Relaxed structures from a DFT study of interstitial Si in Ga3AlAs4 (P-43m)

They can include metastable forms and reference structures, such as a clean host or a free molecule. Learned potentials proposed many of the starting structures, and made any amorphous part.

A periodic cell (Al6As24Ga18Si, charge +2), relaxed in r2SCAN with forces of up to 0.12 eV/Å left:
49
Lattice="-5.6712 -5.6712 5.6712 -5.6712 5.6712 5.6712 -5.6712 0 -11.3425" pbc="T T T"
As -7.138 1.414 -7.144
Ga -8.566 -2.864 -5.726
Al -5.799 -0.009 -5.699
Ga -8.552 2.797 -5.708
As -9.996 -4.248 -4.304
As -7.167 -1.448 -4.292
As -9.946 1.372 -4.301
As -4.319 1.444 -4.248
Ga -11.395 -2.846 -2.871
Ga -5.636 -2.763 -2.938
Ga -8.561 -0.029 -2.865
Ga -11.46 2.71 -2.945
Ga -2.858 -0.002 -2.754
Ga -5.776 2.903 -2.793
As -7.096 -4.219 -1.479
As -9.994 -1.415 -1.459
As -7.109 1.356 -1.464
As -10.015 4.189 -1.477
As -4.288 -1.435 -1.412
As -12.826 1.377 -1.44
Ga -8.552 -2.738 -0.022
Al -11.398 -0.011 -0.033
Al -5.7 -0.012 -0.01
Ga -8.551 2.7 -0.029
Si -8.535 5.634 -0.032
As -12.806 -1.437 1.369
As -7.104 -1.416 1.413
As -9.975 1.348 1.414
As -4.268 1.374 1.396
As -7.088 4.189 1.429
Ga -14.241 -0.003 2.708
Ga -5.7 -2.847 2.82
Ga -8.531 -0.031 2.827
Ga -2.867 -0.048 2.818
Ga -5.632 2.714 2.896
As -9.935 -1.45 4.246
As -4.3 -1.432 4.229
As -4.295 4.223 4.245
As -7.098 -4.248 4.258
As -7.145 1.381 4.253
Al -5.714 -0.035 5.649
Al -5.715 5.631 5.65
Ga -8.533 -2.864 5.676
Al -11.297 -0.006 5.655
Ga -8.542 2.799 5.664
As -7.129 -1.431 7.067
As -9.956 1.411 7.097
As -7.13 4.222 7.057
Ga -8.558 -0.047 8.483

A periodic cell (Al6As24Ga18Si, charge +1, atomic moments summing to 0.5 μB), relaxed in r2SCAN with forces of up to 0.14 eV/Å left:
49
Lattice="-5.6712 -5.6712 5.6712 -5.6712 5.6712 5.6712 -5.6712 0 -11.3425" pbc="T T T"
Ga -8.599 -0.293 -8.367
As -7.096 1.448 -7.131
As -9.988 -1.623 -6.953
As -10.026 4.367 -6.941
Al -5.578 -0.018 -5.753
Ga -8.543 2.881 -5.701
Ga -8.369 -2.895 -5.629
Al -11.307 -0.054 -5.639
Al -11.508 -5.464 -5.46
As -6.974 -1.405 -4.288
As -9.848 1.367 -4.274
As -9.769 -4.261 -4.186
As -12.78 -1.455 -4.17
As -12.743 4.156 -4.208
Si -13.052 -3.886 -3.92
Ga -2.794 -0.062 -2.935
Ga -8.35 0.027 -2.869
Ga -11.255 2.773 -2.849
Ga -11.004 -2.734 -2.698
Ga -14.219 -0.028 -2.73
As -9.836 4.215 -1.46
As -4.149 -1.44 -1.435
As -12.685 1.379 -1.429
As -6.947 1.424 -1.438
As -9.715 -1.287 -1.322
Ga -8.372 -2.831 0
Al -11.273 0.023 0.026
Al -5.54 -0.009 -0.036
Ga -8.416 2.814 -0.045
As -9.845 -4.268 1.335
As -12.697 -1.449 1.362
As -6.959 -1.398 1.398
As -9.838 1.449 1.39
As -7 4.218 1.372
As -4.163 1.455 1.471
Ga -11.277 -2.865 2.737
Ga -5.624 -2.908 2.773
Ga -14.051 -0.054 2.847
Ga -8.4 0.037 2.759
Ga -11.248 2.846 2.822
Ga -5.603 2.897 2.904
As -7.096 -4.272 4.13
As -9.959 -1.301 4.08
As -12.675 1.429 4.226
As -6.996 1.376 4.245
Ga -8.571 -2.741 5.368
Ga -8.431 2.776 5.645
Al -11.296 0.014 5.652
As -9.844 1.369 7.07

A periodic cell (Al6As24Ga18Si, charge +1, atomic moments summing to 0.4 μB), relaxed in r2SCAN with forces of up to 0.25 eV/Å left:
49
Lattice="-5.6712 -5.6712 5.6712 -5.6712 5.6712 5.6712 -5.6712 0 -11.3425" pbc="T T T"
As -7.087 -1.394 -9.921
As -9.917 -1.403 -7.076
As -7.081 1.393 -7.075
Ga -8.489 -2.789 -5.68
Al -11.302 -0.003 -5.667
Al -5.64 -0.007 -5.668
Ga -8.396 2.963 -5.734
Al -11.329 5.665 -5.663
As -9.856 -4.284 -4.291
As -7.043 -1.433 -4.258
As -9.83 1.529 -4.313
As -4.24 1.389 -4.23
Si -11.171 -0.309 -2.983
Ga -11.302 -2.981 -2.856
Ga -8.39 0.024 -2.864
Ga -2.805 -0.029 -2.835
Ga -11.304 2.909 -2.845
As -4.233 -1.419 -1.416
As -12.735 1.44 -1.429
As -7.051 1.444 -1.402
As -9.88 4.278 -1.412
As -9.809 -1.483 -1.324
Al -11.283 0.029 0.001
Al -5.673 -0.029 -0.007
Ga -8.475 2.852 0.005
Ga -8.369 -2.983 0.091
As -12.681 -1.372 1.407
As -7.07 -1.436 1.433
As -9.871 1.431 1.424
As -4.287 1.38 1.433
As -7.056 4.247 1.419
Ga -11.313 -2.833 2.829
Ga -5.648 -2.83 2.849
Ga -14.13 -0.006 2.828
Ga -8.477 -0.006 2.843
Ga -2.839 0 2.84
Ga -11.297 2.829 2.838
Ga -5.675 2.819 2.848
As -7.053 -4.281 4.236
As -9.895 -1.434 4.246
As -12.685 1.378 4.241
As -7.077 1.413 4.277
Ga -8.598 -2.984 5.586
Al -11.296 -0.027 5.682
Ga -8.489 2.849 5.67
As -7.197 -1.486 7.021
As -9.921 1.45 7.07
Ga -8.563 0.019 8.5
As -9.932 -1.411 9.915

A periodic cell (Al6As24Ga18Si), relaxed in r2SCAN with forces of up to 0.17 eV/Å left:
49
Lattice="-5.6712 -5.6712 5.6712 -5.6712 5.6712 5.6712 -5.6712 0 -11.3425" pbc="T T T"
Ga -8.506 -0.041 -8.484
As -9.931 -1.431 -7.051
As -7.089 1.355 -7.067
As -9.833 4.191 -6.984
Ga -8.522 -2.882 -5.658
Al -11.31 5.643 -5.663
Al -5.675 -0.084 -5.648
Al -11.334 -0.014 -5.643
Ga -8.315 2.741 -5.449
As -10.034 -4.178 -4.227
As -7.125 -1.488 -4.222
As -4.099 1.154 -4.244
As -9.914 1.357 -4.192
Si -6.367 1.583 -3.53
Ga -11.333 2.852 -2.891
Ga -11.48 -2.837 -2.822
Ga -2.726 -0.163 -2.763
Ga -14.213 -0.018 -2.785
Ga -8.652 -0.199 -2.746
As -12.769 1.49 -1.494
As -4.233 -1.493 -1.379
As -9.921 4.214 -1.434
As -7.124 -4.206 -1.34
As -10.082 -1.521 -1.309
As -7.162 1.13 -1.31
Al -11.332 0.174 -0.072
Ga -8.436 2.841 -0.041
Ga -8.555 -2.824 0.111
Al -5.622 -0.11 0.075
As -12.959 -0.929 1.299
As -1.411 -1.409 1.404
As -4.236 1.381 1.434
As -9.88 1.466 1.408
As -6.985 4.193 1.423
As -7.094 -1.431 1.499
Ga -11.398 -2.01 2.771
Ga -8.423 0.11 2.843
Ga -5.683 -2.84 2.903
Ga -14.34 0.184 2.943
Ga -11.353 2.807 2.857
Ga -5.561 2.844 2.882
As -7.073 -4.297 4.276
As -7.012 1.458 4.285
As -9.818 -1.22 4.354
Ga -8.514 -2.882 5.667
Al -11.345 0.082 5.748
Ga -8.482 2.795 5.713
As -7.152 -1.401 7.085
As -9.926 1.449 7.163

A periodic cell (Al6As24Ga18Si), relaxed in r2SCAN with forces of up to 0.13 eV/Å left:
49
Lattice="-5.6712 -5.6712 5.6712 -5.6712 5.6712 5.6712 -5.6712 0 -11.3425" pbc="T T T"
As -7.331 0.892 -6.9
Ga -8.174 3.028 -5.972
Ga -8.558 -2.789 -5.621
Al -11.292 0.128 -5.648
Al -5.66 -0.178 -5.54
As -9.815 1.584 -4.367
As -9.826 -4.499 -4.342
As -4.287 1.415 -4.257
As -7.134 -1.472 -4.121
Ga -8.464 0.186 -2.912
Ga -2.885 -0.009 -2.823
Ga -11.332 2.785 -2.847
Ga -11.409 -3.771 -2.733
Ga -5.716 -2.86 -2.721
Si -11.965 -1.674 -2.065
As -7.14 -4.299 -1.371
As -4.3 -1.4 -1.387
As -12.81 1.471 -1.384
As -7.054 1.468 -1.378
As -9.935 4.186 -1.381
As -9.777 -1.097 -1.325
Ga -8.557 -2.823 -0.018
Al -5.697 0.008 0.028
Al -11.354 0.113 0.081
Ga -8.509 2.824 0.055
As -7.157 -1.402 1.424
As -7.105 4.26 1.448
As -12.656 -1.426 1.473
As -4.268 1.391 1.461
As -9.947 1.485 1.517
Ga -3.021 -0.235 2.808
Ga -5.7 2.822 2.83
Ga -5.822 -2.857 2.86
Ga -11.275 -2.83 2.909
Ga -14.133 -0.135 2.885
Ga -8.528 0.022 2.866
As -7.15 -4.292 4.303
As -4.428 -1.502 4.315
As -9.884 -1.404 4.331
As -7.104 1.436 4.258
Ga -8.541 2.841 5.649
Al -5.707 5.563 5.63
Al -11.368 -0.006 5.709
Ga -8.476 -2.832 5.78
As -7.135 -1.165 7.095
As -10.041 1.526 7.065
As -7.117 4.192 7.093
Ga -8.655 0.166 8.494
As -9.941 -1.416 9.85

A periodic cell (Al6As24Ga18Si, charge -1, atomic moments summing to 0.4 μB), relaxed in r2SCAN with forces of up to 0.23 eV/Å left:
49
Lattice="-5.6712 -5.6712 5.6712 -5.6712 5.6712 5.6712 -5.6712 0 -11.3425" pbc="T T T"
As -9.994 -1.437 -7.005
As -7.144 1.29 -7.033
Al -5.678 -0.085 -5.654
Ga -8.52 2.831 -5.696
Ga -8.529 -2.813 -5.604
As -9.898 -4.351 -4.26
As -4.25 1.338 -4.27
As -9.924 1.43 -4.28
As -7.104 -1.436 -4.199
As -11.944 -0.991 -3.355
Ga -2.83 -0.074 -2.866
Ga -5.743 2.765 -2.95
Ga -8.576 -0.053 -2.808
Ga -11.366 2.805 -2.846
Ga -11.204 -3.112 -2.633
As -7.111 1.372 -1.451
As -4.263 -1.459 -1.435
As -12.803 1.465 -1.359
As -9.934 4.21 -1.437
As -9.8 -1.568 -1.278
Al -11.324 -0.043 -0.07
Al -5.705 -0.058 -0.023
Ga -8.502 2.796 -0.034
Ga -8.385 -2.94 0.091
As -12.764 -1.434 1.335
As -7.085 4.256 1.321
As -4.307 1.313 1.416
As -9.935 1.394 1.379
As -7.082 -1.423 1.463
Ga -5.699 2.854 2.731
Ga -14.144 -0.071 2.829
Ga -8.548 -0.024 2.835
Ga -11.347 2.788 2.82
Ga -5.691 -2.819 2.864
Ga -2.902 -0.083 2.86
As -9.994 -1.554 4.126
As -7.077 -4.344 4.208
As -12.71 1.349 4.245
As -7.083 1.472 4.155
As -4.278 4.206 4.215
Ga -8.597 -3.035 5.58
Al -11.254 -0.063 5.618
Ga -8.508 2.803 5.645
Al -5.764 0.044 5.668
Al -5.68 5.608 5.662
Si -7.939 -0.938 6.305
As -9.969 1.45 7.094
As -7.119 4.228 7.09
Ga -8.571 0.034 8.565

A periodic cell (Al6As24Ga18Si, charge -1, atomic moments summing to 0.4 μB), relaxed in r2SCAN with forces of up to 0.10 eV/Å left:
49
Lattice="-5.6712 -5.6712 5.6712 -5.6712 5.6712 5.6712 -5.6712 0 -11.3425" pbc="T T T"
Al -5.733 0.002 -11.231
Si -6.604 0.562 -7.924
As -6.628 2.259 -6.28
Ga -8.473 -2.844 -5.676
Al -5.61 0.001 -5.707
Ga -8.702 3.039 -5.512
As -7.067 -1.377 -4.3
As -9.891 -4.228 -4.23
As -9.958 1.398 -4.233
As -4.202 1.39 -4.211
Ga -5.681 -2.822 -2.866
Ga -8.44 0.046 -2.856
Ga -11.306 -2.763 -2.839
Ga -14.199 0.007 -2.801
Ga -2.827 -0.029 -2.793
Ga -11.365 2.836 -2.83
As -7.072 -4.188 -1.352
As -4.248 -1.474 -1.412
As -9.848 -1.332 -1.439
As -12.745 1.398 -1.409
As -7.011 1.404 -1.438
As -9.867 4.173 -1.365
Ga -8.516 -2.807 0.03
Al -11.353 -0.03 0.024
Al -5.666 -0.042 -0.016
Ga -8.446 2.755 -0.008
As -7.079 -1.432 1.432
As -9.923 1.402 1.418
As -4.323 1.416 1.387
As -7.1 4.221 1.44
As -12.814 -1.284 1.569
Ga -3.013 -0.118 2.746
Ga -11.323 -2.808 2.823
Ga -8.522 -0.036 2.814
Ga -5.723 -2.888 2.872
Ga -5.694 2.821 2.855
Ga -14.201 0.08 2.976
As -7.086 1.334 4.219
As -7.121 -4.292 4.313
As -4.315 -1.487 4.277
As -9.927 -1.407 4.277
Ga -8.53 2.699 5.605
Ga -8.538 -2.851 5.688
Al -11.37 -0.017 5.695
Al -5.688 -0.036 5.689
As -7.176 4.11 7.006
As -7.13 -1.421 7.117
As -9.962 1.387 7.108
As -10.021 -1.344 9.944

A periodic cell (Al6As24Ga18Si, charge -2), relaxed in r2SCAN with forces of up to 0.17 eV/Å left:
49
Lattice="-5.6712 -5.6712 5.6712 -5.6712 5.6712 5.6712 -5.6712 0 -11.3425" pbc="T T T"
Ga -8.461 -0.044 -8.514
As -9.907 -1.4 -7.07
As -7.036 1.367 -7.089
Ga -8.486 -2.835 -5.659
Al -11.364 -0.048 -5.635
Al -5.646 -0.007 -5.646
Ga -8.453 2.704 -5.625
As -9.941 -4.18 -4.201
As -12.766 -1.417 -4.175
As -7.077 -1.423 -4.23
As -9.935 1.365 -4.225
As -4.24 1.4 -4.195
Ga -11.281 2.94 -2.896
Ga -11.297 -2.788 -2.757
Ga -5.673 -2.846 -2.795
Ga -8.522 -0.043 -2.813
Ga -2.744 -0.043 -2.817
Ga -14.062 0.06 -2.727
Ga -5.646 2.808 -2.745
As -9.931 4.333 -1.491
As -4.244 -1.413 -1.432
As -7.115 1.368 -1.405
As -12.622 1.576 -1.431
As -7.06 -4.258 -1.34
As -9.933 -1.38 -1.321
Si -14.884 -0.947 -0.759
Ga -8.697 2.746 -0.135
Ga -8.524 -2.851 0.04
Al -16.974 0.019 -0.035
Al -11.428 0.004 0.037
Al -5.678 -0.041 0.002
As -7.309 4.094 1.248
As -7.103 -1.422 1.45
As -4.247 1.342 1.405
As -9.99 1.377 1.444
As -12.721 -1.495 1.498
Ga -5.941 2.555 2.661
Ga -14.124 0.05 2.822
Ga -5.669 -2.821 2.87
Ga -8.585 -0.068 2.875
As -7.125 -4.164 4.322
As -7.181 1.298 4.306
As -9.987 -1.41 4.36
Ga -8.542 -2.777 5.739
Ga -8.53 2.853 5.673
Al -11.374 -0.051 5.853
As -7.054 4.27 7.019
As -9.884 1.444 7.137
As -11.005 -0.997 9.006

A periodic cell (Al6As24Ga18Si), relaxed in r2SCAN:
49
Lattice="-5.6712 -5.6712 5.6712 -5.6712 5.6712 5.6712 -5.6712 0 -11.3425" pbc="T T T"
As -7.16 1.137 -7.042
Ga -8.405 2.857 -5.739
Ga -8.556 -2.822 -5.575
Al -5.626 -0.09 -5.623
As -9.78 -4.573 -4.327
As -4.251 1.408 -4.258
As -9.87 1.498 -4.291
As -7.105 -1.409 -4.191
Si -11.921 -3.962 -3.502
Ga -11.36 -1.857 -2.874
Ga -2.845 -0.027 -2.856
Ga -5.679 -2.813 -2.789
Ga -8.405 0.16 -2.847
Ga -11.343 2.85 -2.846
As -4.259 -1.406 -1.407
As -12.783 1.495 -1.367
As -6.989 1.497 -1.411
As -9.893 4.194 -1.388
As -9.769 -1.151 -1.29
Ga -8.498 -2.87 -0.009
Al -5.666 -0.001 -0.002
Ga -8.465 2.809 0.031
Al -11.336 0.13 0.075
As -12.638 -1.452 1.405
As -7.15 -1.372 1.406
As -1.445 -1.439 1.423
As -7.069 4.291 1.372
As -4.249 1.337 1.465
As -9.912 1.48 1.491
Ga -5.658 2.858 2.731
Ga -5.806 -2.816 2.825
Ga -11.187 -2.761 2.894
Ga -14.07 -0.15 2.891
Ga -3.006 -0.203 2.914
Ga -8.561 -0.014 2.903
As -7.07 -4.333 4.226
As -12.743 1.394 4.248
As -7.088 1.515 4.155
As -4.208 4.195 4.168
As -9.753 -1.509 4.411
As -4.415 -1.521 4.363
Al -11.279 -0.023 5.625
Al -5.653 0.199 5.579
Al -5.654 5.537 5.586
Ga -8.509 2.827 5.658
Ga -8.039 -3.126 6.132
As -7.288 -0.892 6.96
As -10.033 1.53 7.077
Ga -8.675 0.232 8.586

A periodic cell (Al6As24Ga18Si, charge -1, atomic moments summing to 0.4 μB), relaxed in r2SCAN with forces of up to 0.13 eV/Å left:
49
Lattice="-5.6712 -5.6712 5.6712 -5.6712 5.6712 5.6712 -5.6712 0 -11.3425" pbc="T T T"
As -7.191 1.002 -7.025
Ga -8.324 2.86 -5.82
Ga -8.559 -2.825 -5.576
Al -5.605 -0.135 -5.611
As -9.838 -4.522 -4.29
As -9.84 1.515 -4.322
As -7.098 -1.427 -4.186
Si -11.868 -3.802 -3.32
Ga -2.848 -0.017 -2.858
Ga -8.4 0.164 -2.872
Ga -11.336 2.831 -2.858
Ga -5.681 -2.83 -2.788
Ga -11.748 -1.667 -2.492
As -4.256 -1.411 -1.416
As -12.79 1.487 -1.382
As -6.973 1.505 -1.43
As -9.878 4.184 -1.408
As -9.706 -1.153 -1.334
Ga -8.49 -2.855 -0.028
Al -5.658 0.008 -0.012
Al -11.307 0.083 0.003
Ga -8.453 2.806 0.023
As -9.923 -4.254 1.397
As -12.636 -1.439 1.381
As -7.148 -1.362 1.398
As -7.065 4.302 1.364
As -4.24 1.34 1.464
As -9.932 1.484 1.458
Ga -5.658 2.869 2.732
Ga -5.822 -2.816 2.821
Ga -11.187 -2.732 2.881
Ga -3.033 -0.256 2.884
Ga -14.08 -0.139 2.858
Ga -8.577 0.013 2.877
As -7.069 1.505 4.144
As -7.065 -4.342 4.238
As -12.744 1.382 4.244
As -9.743 -1.496 4.384
As -4.429 -1.542 4.363
Al -11.265 -0.022 5.603
Al -5.636 0.181 5.6
Ga -8.501 2.814 5.637
Al -5.636 5.532 5.592
Ga -7.886 -3.25 6.28
As -7.328 -0.904 6.868
As -10.044 1.543 7.065
As -7.114 4.216 7.078
Ga -8.665 0.212 8.536
As -9.865 -1.472 9.832

A periodic cell (Al12As48Ga36Si, charge -1, atomic moments summing to 0.5 μB), relaxed in r2SCAN with forces of up to 0.12 eV/Å left:
97
Lattice="5.6712 11.3425 5.6712 5.6712 5.6712 -11.3425 -5.6712 11.3425 -5.6712" pbc="T T T"
Ga 2.841 11.359 -14.168
Ga 0.013 14.194 -14.178
Ga 3.026 16.743 -13.955
As 4.275 12.731 -12.719
As 1.398 15.543 -12.657
As 4.267 18.439 -12.712
Ga 2.87 8.532 -11.32
Al 5.671 11.293 -11.308
Ga 2.857 14.139 -11.293
Al 0.01 17.039 -11.314
Al 5.679 17.011 -11.324
Ga 2.836 19.864 -11.314
Si 6.441 7.875 -10.346
As -1.396 15.601 -9.953
As 1.386 12.774 -9.931
As 7.081 12.76 -9.92
As 4.261 15.602 -9.904
As 1.423 18.452 -9.9
As 4.264 21.293 -9.917
As 4.165 10.018 -9.845
Ga 2.852 5.705 -8.498
Ga -0.002 8.522 -8.506
Ga -2.837 11.356 -8.487
Ga 2.758 11.411 -8.481
Ga 8.5 11.36 -8.484
Ga -0.011 14.178 -8.525
Ga 5.68 14.18 -8.483
Ga 2.846 17.024 -8.486
Ga 5.683 19.863 -8.503
Ga 2.84 22.71 -8.506
Ga 5.584 8.625 -8.344
As 1.369 9.975 -7.075
As -1.423 12.813 -7.084
As 4.24 12.784 -7.068
As 1.415 15.595 -7.102
As 7.1 15.619 -7.088
As 4.272 18.447 -7.079
As 1.424 21.301 -7.084
As 7.098 21.276 -7.084
As 4.259 24.119 -7.091
As 4.229 7.111 -7.021
As 7.095 9.995 -7.009
Ga -2.903 14.331 -5.769
Ga 2.833 2.845 -5.675
Ga 2.814 8.576 -5.672
Ga 2.826 14.193 -5.656
Ga 8.536 14.216 -5.659
Al -0.016 16.992 -5.695
Al 5.688 17.026 -5.661
Ga 2.839 19.86 -5.673
Al 5.669 22.685 -5.681
Ga -2.803 8.538 -5.65
Al -0.06 11.343 -5.619
Al 5.668 11.396 -5.628
As -3.399 11.803 -4.695
As 1.463 7.091 -4.326
As -1.447 15.614 -4.254
As 4.255 15.618 -4.254
As 1.41 18.408 -4.306
As 7.098 18.457 -4.251
As 4.246 21.289 -4.255
As -1.229 9.75 -4.162
As 4.25 9.964 -4.234
As 1.399 12.769 -4.247
As 7.097 12.81 -4.241
As 9.955 15.645 -4.243
Ga 2.889 5.733 -2.948
Ga 0.018 19.82 -2.882
Ga 0.008 2.872 -2.846
Ga 0.132 8.365 -2.773
Ga 5.676 8.537 -2.82
Ga 2.826 11.362 -2.813
Ga -0.029 14.177 -2.846
Ga 5.672 14.206 -2.824
Ga 2.828 17.027 -2.845
As 1.435 4.407 -1.564
As 1.397 21.225 -1.47
As 4.263 7.104 -1.432
As 1.434 9.923 -1.392
As 4.257 12.784 -1.406
As 1.395 15.617 -1.432
As 7.094 15.621 -1.422
As 4.246 18.442 -1.428
As -1.408 18.452 -1.415
Ga 2.851 8.502 0.016
Al 5.671 11.358 0.01
Ga 2.823 14.205 -0.01
Al 0.006 17.038 0.005
Al 5.666 17.024 -0.018
As 4.257 9.934 1.414
As 1.408 12.781 1.399
As 7.09 12.777 1.415
As 4.244 15.624 1.402
As 1.429 18.453 1.417
Ga 2.828 11.372 2.81
As 4.246 12.772 4.219
Al 5.684 11.36 5.633

A periodic cell (Al12As48Ga36Si, charge +2), relaxed in r2SCAN:
97
Lattice="5.6712 11.3425 5.6712 5.6712 5.6712 -11.3425 -5.6712 11.3425 -5.6712" pbc="T T T"
Ga 0.008 14.147 -14.143
Ga 2.859 16.982 -14.134
As 4.246 12.74 -12.74
As 1.419 15.574 -12.744
As 4.255 18.431 -12.743
As 4.264 24.111 -12.746
Al -0.047 11.367 -11.308
Ga -2.843 14.141 -11.293
Ga 2.841 14.163 -11.318
Al 0.018 16.979 -11.33
Al 5.659 17.001 -11.329
Ga 2.86 19.821 -11.293
Al 5.665 22.677 -11.336
As 4.231 9.91 -9.904
As 7.067 12.739 -9.914
As 1.41 12.75 -9.915
As -1.426 15.591 -9.92
As 4.243 15.593 -9.914
As 1.402 18.421 -9.914
As 7.071 18.426 -9.921
As 4.247 21.275 -9.911
As 7.076 24.109 -9.933
Si 4.144 7.22 -9.788
Ga -0.026 8.527 -8.469
Ga -2.837 11.337 -8.488
Ga 2.79 11.346 -8.456
Ga 0.001 14.179 -8.492
Ga 5.646 14.162 -8.509
Ga 2.824 16.996 -8.491
Ga 8.469 16.975 -8.531
Ga 5.627 19.82 -8.524
Ga 2.815 22.666 -8.488
Ga 5.862 8.618 -8.38
As 6.978 21.356 -7.164
As 4.238 7.092 -7.086
As 1.385 9.929 -7.055
As -1.424 12.759 -7.08
As 4.243 12.752 -7.076
As 1.405 15.595 -7.071
As 7.074 15.572 -7.091
As 4.242 18.422 -7.07
As 1.396 21.253 -7.08
As 4.222 24.1 -7.077
As 7.176 10.019 -6.974
Ga 8.381 19.945 -5.849
Ga -2.838 8.511 -5.662
Ga 8.471 14.146 -5.678
Ga -2.821 14.2 -5.679
Ga 2.821 14.177 -5.663
Al -0.005 17.01 -5.655
Al 5.658 16.976 -5.689
Ga 2.816 19.841 -5.664
Al -0.053 5.686 -5.631
Ga 2.795 8.528 -5.64
Al -0.02 11.358 -5.64
Al 5.639 11.368 -5.623
As 1.399 7.077 -4.243
As -1.419 9.914 -4.241
As 4.244 9.918 -4.241
As -4.225 12.754 -4.232
As 1.41 12.76 -4.241
As 7.074 12.761 -4.22
As -1.418 15.594 -4.238
As 4.243 15.598 -4.243
As 9.907 15.555 -4.235
As 1.406 18.428 -4.243
As 7.082 18.43 -4.239
As 4.239 21.256 -4.247
Ga -2.836 5.699 -2.852
Ga 0.008 2.846 -2.845
Ga 2.846 5.683 -2.831
Ga -0.004 8.498 -2.81
Ga 5.654 8.492 -2.825
Ga 2.803 11.323 -2.825
Ga 5.61 14.14 -2.83
Ga -0.001 14.174 -2.821
Ga -2.808 17.044 -2.842
Ga 2.812 17.006 -2.828
Ga -0.004 19.849 -2.834
Ga 8.384 16.824 -2.719
As 1.426 4.25 -1.43
As 4.249 7.082 -1.394
As 1.4 9.914 -1.395
As 4.22 12.729 -1.403
As 1.405 15.591 -1.403
As 4.235 18.424 -1.414
As 1.418 21.258 -1.416
As 6.975 15.505 -1.31
Al 0.019 5.651 -0.018
Ga 2.817 8.489 0.01
Al 5.654 11.327 0.002
Ga 2.817 14.165 0.003
Al 0.004 22.659 -0.009
As 4.246 9.911 1.418
As 7.069 12.728 1.439
As 4.225 15.584 1.435
As 4.228 12.751 4.225

A periodic cell (Al12As48Ga36Si, charge +4), relaxed in r2SCAN:
97
Lattice="5.6712 11.3425 5.6712 5.6712 5.6712 -11.3425 -5.6712 11.3425 -5.6712" pbc="T T T"
Ga 0.114 14.067 -14.053
As 4.24 18.435 -12.766
As 1.417 15.625 -12.738
Ga 2.831 8.663 -11.295
Al 0.003 11.36 -11.323
Ga -2.818 14.202 -11.333
Ga 2.836 14.177 -11.335
Al -0.006 17.016 -11.309
Ga 2.825 19.835 -11.344
Al 5.657 22.654 -11.344
As 4.282 9.973 -9.889
As 1.41 12.779 -9.921
As -1.423 15.606 -9.913
As 4.228 15.643 -9.934
As 1.405 18.444 -9.925
As 7.07 18.464 -9.931
As 4.238 21.263 -9.933
Ga 5.528 14.075 -8.62
Ga 5.66 8.513 -8.499
Ga 8.488 11.312 -8.524
Ga -2.828 11.406 -8.502
Ga 2.811 11.372 -8.5
Ga 0.003 14.201 -8.504
Ga 2.79 17.024 -8.503
Ga 5.644 19.858 -8.509
Ga 2.825 22.653 -8.511
Ga 2.836 5.724 -8.366
Ga -0.137 8.637 -8.388
As 1.431 9.939 -7.071
As 7.089 9.915 -7.092
As -1.399 12.77 -7.09
As 4.228 12.761 -7.053
As 1.395 15.619 -7.077
As 7.036 15.592 -7.104
As 4.209 18.465 -7.107
As 1.39 21.273 -7.095
As 7.07 21.284 -7.112
As 4.221 24.086 -7.086
As 4.279 7.127 -7.048
Al 0.006 5.699 -5.67
Si -5.564 11.347 -5.672
Al 5.672 11.33 -5.683
Al 0.001 11.358 -5.662
Ga 8.499 14.04 -5.722
Ga -2.821 14.178 -5.708
Ga 2.788 14.191 -5.672
Al -0.028 17.024 -5.663
Al 5.504 17.025 -5.668
Al 8.426 17.027 -5.677
Ga 2.784 19.858 -5.674
Ga -2.828 8.523 -5.617
Ga 2.829 8.524 -5.635
As -1.396 9.93 -4.251
As 4.258 9.942 -4.252
As -4.259 12.744 -4.268
As -1.436 15.585 -4.262
As 9.986 15.644 -4.296
As 4.206 21.288 -4.273
As 1.412 7.095 -4.249
As 1.406 12.767 -4.25
As 7.077 12.757 -4.235
As 4.212 15.58 -4.231
As 1.4 18.442 -4.242
As 7.041 18.461 -4.235
Ga 0.116 2.974 -2.955
Ga 2.828 11.351 -2.852
Ga -2.821 5.696 -2.824
Ga 2.845 5.697 -2.842
Ga 0.012 8.514 -2.828
Ga 5.654 8.507 -2.841
Ga -2.811 11.308 -2.829
Ga -0.019 14.174 -2.845
Ga 5.65 14.176 -2.839
Ga 2.794 17.012 -2.832
Ga -0.024 19.855 -2.844
As -1.399 18.396 -1.456
As 1.424 4.283 -1.399
As -1.418 7.111 -1.418
As 4.248 7.097 -1.415
As 1.416 9.944 -1.426
As 4.237 12.767 -1.43
As 1.395 15.59 -1.423
As 7.072 15.58 -1.418
As 4.207 18.425 -1.405
As 1.413 21.29 -1.405
Al -0.007 5.704 -0.01
Ga 2.814 8.509 -0.037
Al -0.002 11.345 -0.021
Al 5.657 11.361 -0.036
Ga 2.827 14.18 -0.03
As 1.43 7.093 1.413
As 4.274 9.903 1.372
As 7.083 12.757 1.391
As 4.223 15.615 1.393
As 1.406 18.413 1.398
Ga 2.826 11.305 2.689
As 4.314 12.732 4.297
